{"formula": "the reaction AlH3Cl* → AlH2Cl* + H* on Mo(110)", "xc": "harmonic transition-state theory on r2SCAN+rVV10//rev-vdW-DF2", "remark": "the same calculation in rev-vdW-DF2 missed its lab check on barriers; the path may not begin at the reactant's pose; no saddle was found on the path", "log10 of the backward rate constant in s⁻¹ (300 °C, per site at unit coverages)": 6.7}